| formula | symmetry | case | method | remark | result |
|---|---|---|---|---|---|
| Mo$_{2}$VSi$_{2}$ | P4/mbm, No. 127 | (001)-plane biaxial strain: -1.2% | TM | - | density of states within about 0.2 eV of the Fermi level 0.807 states/eV per atom |
| RhCu5 | P4/mmm | - | LAK | - | density of states within about 0.2 eV of the Fermi level 0.616 states/eV per atom |
| Ni3Au2Zn3 | P-4m2 | -0.75% uniaxial strain along [001] | WC | - | density of states within about 0.2 eV of the Fermi level 0.397 states/eV per atom |
| B2 W$_{0.5}$Mo$_{0.5}$ | Pm$\bar{3}$m, No. 221 | (001)-plane biaxial strain: +2% | optB88-vdW | - | density of states within about 0.2 eV of the Fermi level 0.541 states/eV per atom; mean Fermi velocity 6.073 10⁵ m/s; energy relative to the unstrained cell 20.70 meV/atom; mean in-plane stress, positive in tension 10.24 GPa |
| Pt$_{3}$TeSe$_{3}$S$_{2}$ | Cm, No. 8 | (010)-plane biaxial strain: -1.5% | OFR2 | - | density of states within about 0.2 eV of the Fermi level 0.181 states/eV per atom |
| NbPt$_{2}$SSe$_{5}$ | P3m1, No. 156 | pressure: 3 GPa | MS1 | - | density of states within about 0.2 eV of the Fermi level 0.298 states/eV per atom |
| ordered YSe$_{0.25}$S$_{0.75}$ | Cmmm, No. 65 | - | optPBE-vdW | - | density of states within about 0.2 eV of the Fermi level 0.402 states/eV per atom |
| W$_{2}$CoAg | Pmm2, No. 25 | pressure: 4 GPa | LDA | - | density of states within about 0.2 eV of the Fermi level 0.822 states/eV per atom; mean Fermi velocity 3.270 10⁵ m/s |
| NiAg$_{2}$CuO$_{4}$ | P2/m, No. 10 | - | vdW-DF | doubtful: the run may have ended in a false, metastable or unconverged electronic or spin state | density of states within about 0.2 eV of the Fermi level 0.756 states/eV per atom; spin polarisation near the Fermi level 19.17 %; largest spin moment on one atom 0.374 μB |
| Cd$_{2}$Hg$_{2}$S$_{3}$Te | Pmmm, No. 47 | - | LDA | - | density of states within about 0.2 eV of the Fermi level 0.259 states/eV per atom |
| Zr3Sn3Ta2N2 | Fmmm | - | HSE06 | - | density of states within about 0.2 eV of the Fermi level 0.400 states/eV per atom |
| YPd2Al3 | P6/mmm | - | WC | - | density of states within about 0.2 eV of the Fermi level 0.426 states/eV per atom |
| Mo5Fe3 | Cmmm | - | LDA | - | density of states within about 0.2 eV of the Fermi level 1.011 states/eV per atom; spin polarisation near the Fermi level 33.26 %; largest spin moment on one atom 1.698 μB |
| HfCo$_{8}$ | I4/mmm, No. 139 | - | PBEsol | - | density of states within about 0.2 eV of the Fermi level 1.052 states/eV per atom; spin polarisation near the Fermi level -61.82 %; largest spin moment on one atom 1.458 μB |
| W | Pm$\bar{3}$n, No. 223 | uniaxial [111] strain of +1% | r2SCAN | doubtful: the average over energy may be far from the value at the Fermi level itself, and can even change the other way | density of states within about 0.2 eV of the Fermi level 0.325 states/eV per atom |
| Co4CuIn | F-43m | - | PBEsol+SOC | - | density of states within about 0.2 eV of the Fermi level 1.339 states/eV per atom; largest spin moment on one atom 1.544 μB; largest orbital moment on one atom, in size 0.085 μB |
| Sc$_{5}$PdGe$_{4}$ | P4/mmm, No. 123 | - | HSE06 | - | density of states within about 0.2 eV of the Fermi level 0.554 states/eV per atom |
| WPt$_{4}$ | I4/m, No. 87 | - | r2SCAN | - | density of states within about 0.2 eV of the Fermi level 0.810 states/eV per atom |
| LaPdCuZn | R3m | - | PBEsol | - | density of states within about 0.2 eV of the Fermi level 0.604 states/eV per atom; mean Fermi velocity 4.897 10⁵ m/s; shear modulus (Hill average) 31.07 GPa; Young's modulus (Hill average) 82.88 GPa; elastic constant C11 141.2 GPa; elastic constant C12 66.31 GPa |
| monoclinic BaBiO$_{3}$ | C2/m, No. 12 | uniaxial [001] strain of +3% | WC | - | density of states within about 0.2 eV of the Fermi level 0.091 states/eV per atom; energy relative to the unstrained cell 7.028 meV/atom; uniaxial stress, positive in tension 4.533 GPa |
| PuRu | Pm-3m | +2.4% uniaxial strain along [110] | PBEsol | doubtful | density of states within about 0.2 eV of the Fermi level 2.439 states/eV per atom; mean Fermi velocity 1.696 10⁵ m/s; spin polarisation near the Fermi level 79.86 %; largest spin moment on one atom 4.421 μB; energy relative to the unstrained cell 0.132 meV/atom; uniaxial stress, positive in tension 0.478 GPa |
| MgCoNi$_{2}$B | P4/mmm, No. 123 | - | vdW-DF | doubtful: the average over energy may be far from the value at the Fermi level itself, and can even change the other way | density of states within about 0.2 eV of the Fermi level 0.402 states/eV per atom |
| SrPdMnGe$_{2}$ | I$\bar{4}$m2, No. 119 | - | PBEsol | - | density of states within about 0.2 eV of the Fermi level 0.508 states/eV per atom; spin polarisation near the Fermi level 18.79 %; largest spin moment on one atom 3.144 μB; magnetocrystalline anisotropy (positive for an easy axis) 0.022 meV/atom; magnetocrystalline anisotropy per volume (positive for an easy axis) 0.184 MJ/m³; orbital moment of the most magnetic element 0.006 μB |
| NiZn$_{7}$ | Fm$\bar{3}$m, No. 225 | - | PBEsol | - | density of states within about 0.2 eV of the Fermi level 0.256 states/eV per atom |